First-principles data

compound; symmetry; functional; net magnetization [μB/atom]
Sr4Fe3PtO12; Im-3m; PBE; 0.60
monoclinic LiFeAsO4Cl; No. 11; r2SCAN+U; 0.00
monoclinic CrMnZnO4; No. 15; r2SCAN; 0.00
tetragonal Be2Au2Y; No. 139; r2SCAN; 0.00
monoclinic NbCoO4; No. 12; PBE; 0.00
O3-VNaO2; -; r2SCAN+rVV10; 0.00
hexagonal NbZrSi; No. 189; r2SCAN; 0.06
CsAgAlF6; C2/c; r2SCAN; 0.00